Simulation summary

At the HSE06 level, a Hf<sub>2</sub>As(10-10) slab [P-62m, #189] (t<sub>film</sub> = 12.5 Å) (remark: doubtful: it includes the strain energy of another functional's geometry) shows an E<sub>surf</sub> of 1.45 J/m2.
At the r2SCAN level, the neutral Y vacancy (site 2 of 3) in Y<sub>3</sub>Sc<sub>2</sub>InN<sub>6</sub> [P4mm, #99] (48-atom cell, chemical potentials of the pure elements) shows an energy of formation of 9.12 eV.
According to PBEsol, V<sub>5</sub>Al [Cmmm, #65] has an electronic density of states near the Fermi level (within about 0.4 eV) of 1.073 states/eV per atom, a shear modulus (VRH average) of 63.82 GPa, a modulus of elasticity (Hill average) of 171.1 GPa, a Poisson's ratio (Voigt–Reuss–Hill average) of 0.340, a longitudinal sound speed in the polycrystalline material of 6.706 km/s and an isotropic aggregate V<sub>S</sub> of 3.299 km/s.
According to PBEsol, the (11-20) surface of SrPtWO6 [P312] (7.9 Å film) (remark: doubtful: a missing or small moment may come from starting with too little spin, or none) has an ionization energy of 5.65 eV.
At the r2SCAN level, a Ta<sub>5</sub>W<sub>4</sub>Cu(101) slab [P4/mmm, #123] (t<sub>film</sub> = 12.6 Å) shows a vacuum work function of 3.93 eV.
At the PBEsol level, a (10-10) film of SrPtZn (about 12 Å thick (on the ordered crystal's own axes), with Ba for the outermost Sr) shows a mean nearest-neighbour distance of 2.784 Å, a height difference Δz between the highest and lowest atoms of 11.85 Å and a substituent–host nearest-neighbor distance in the film of 3.029 Å.
According to HSE06, a Pt<sub>3</sub>Cu<sub>2</sub>(110) slab [P4/m, #83] (t<sub>film</sub> = 17.2 Å) has a vacuum work function of 4.90 eV.
At the PBEsol level, Cr<sub>8</sub>B<sub>3</sub>C [C2, #5] shows a volume per atom of 9.0 Å³ per atom.
At the PBEsol level, a (001)-oriented film of Sc<sub>4</sub>TiSb<sub>5</sub> (thickness ≈ 14 Å, indexed as {100} in the underlying cubic cell) shows an electronic density of states near the Fermi level (within about 0.2 eV) of 0.367 states/eV per atom.
According to r2SCAN, a Pd<sub>2</sub>NiF<sub>8</sub>(100) slab [C2/m, #12] (t<sub>film</sub> = 8.9 Å) (remark: not the ground state) has an electronic density of states near the Fermi level (within about 0.2 eV) of 0.276 states/eV per atom and a maximum atom-resolved spin moment of 1.114 μ_B.
At the r2SCAN level, a (110)-oriented film of Mn<sub>4</sub>FePtNi<sub>4</sub> (around 9 Å in thickness, indices relative to the ordered structure's axes, outermost Mn exchanged for Co) shows an electronic density of states near the Fermi level (within about 0.2 eV) of 0.408 states/eV per atom, an electron spin polarization in an energy window around E<sub>F</sub> of -33.68 % and a maximum atom-resolved spin moment of 3.984 μ_B.
According to PBEsol, the (001) surface of ScNiP [Pnma] (14.0 Å film) has a vacuum work function of 3.03 eV.
According to r2SCAN, the (11-20) surface of SrMg2Rh [R3m] (9.2 Å film) has an electronic density of states near the Fermi level (within about 0.2 eV) of 0.534 states/eV per atom.
According to PBEsol, a Ti<sub>2</sub>MoAu(110) slab [P4/mmm, #123] (t<sub>film</sub> = 9.1 Å) has a vacuum work function of 4.47 eV.
At the r2SCAN level, InGaSe<sub>3</sub> [C2/m, #12] shows a computed energy band gap of 1.05 eV.
According to PBEsol, La<sub>2</sub>FePdO<sub>6</sub> [R-3, #148] (remark: not the ground state) has a volume per atom of 12.0 Å³ per atom.
According to PBEsol, CsAlH<sub>2</sub> [Cmcm, #63] has a volume per atom of 22.9 Å³ per atom.
At the vdW-DF-cx level, Co2NiCu3 [P3m1] (remark: doubtful: the cells may be in different spin or electronic states, so their differences needn't come from the stated change) shows an electron spin polarization in an energy window around E<sub>F</sub> of -47.44 %.
At the HSE06+D3(BJ) level, a Ta dopant on a Zr site in ZrSnPtS<sub>6</sub> [P3m1, #156] (1 out of 4) (remark: doubtful: it includes the strain energy of another functional's geometry) shows a substitutional energy of 2.14 eV.
According to TPSS, In<sub>4</sub>Al<sub>2</sub>P<sub>3</sub>As<sub>3</sub> [R3, #146] (remark: doubtful: it includes the strain energy of another functional's geometry) has a ΔH<sub>f</sub> of -0.29 eV per atom.
According to optB88-vdW, a Mg<sub>2</sub>LaZn<sub>4</sub>(100) slab [I4/mmm, #139] (t<sub>film</sub> = 10.4 Å) has an E<sub>surf</sub> of 1.32 J/m2.
At the AM05 level, the neutral Zr vacancy in Zr<sub>2</sub>Cu<sub>2</sub>GeSiAs<sub>2</sub> [P-4m2, #115] (32-atom simulation cell) shows an electronic density of states near the Fermi level (within about 0.4 eV) of 0.295 states/eV per atom.
At the HSE06 level, the (010) surface of LaZn5Ga2 [Immm] (14.1 Å film) (remark: doubtful: it includes the strain energy of another functional's geometry) shows an E<sub>surf</sub> of 0.99 J/m2.
At the LDA level, a MgPt<sub>2</sub>Al(100) slab [I4/mmm, #139] (t<sub>film</sub> = 4.1 Å) (remark: doubtful) shows an electronic density of states near the Fermi level (within about 0.2 eV) of 0.494 states/eV per atom.